Simulation summary

SrRh2B2 (010) surface (No. 70), 9.3 Å film by vdW-DF3-opt1 → E_vac − EF 4.02 eV
LiPtIn2 (Fm-3m), neutral Pt vacancy, 32-atom cell by DFT-r2SCAN → DOS near EF (about ±0.4 eV) 0.239 states/eV per atom
Ba3Ag4Sn2 (C2/m), (110) surface, 8.9 Å film by PET-OMat-S (machine-learned potential) → surface energy γ 0.59 J/m2
Zr2Ta2MoC5 (No. 8), substitutional B on the C site (next to 6 Ta), 1 in 15 by vdW-DF (remark: doubtful: it includes the strain energy of another functional's geometry) → substitution energy E_sub 0.00 eV
In2Sb2Se3Te3 (No. 12), two-dimensional crystal, 1 layer by r2SCAN+D4+SOC (remark: doubtful) → E_vac − EF 5.42 eV
Rb2TaSCl5 (No. 107) by HISS → theoretical width of the largest electronic gap close to EF 3.991 eV, theoretical HOMO-LUMO gap 3.991 eV
Ti3VC2N2 (010) surface (No. 8), 5.9 Å film by DFT-PBEsol → surface energy γ 3.26 J/m2
RhCo3Ni2Al6 (No. 69) by DFT (LDA) → DOS near EF (about ±0.4 eV) 0.560 states/eV per atom, maximum spin magnetic moment on a single atom 0.001 Bohr magnetons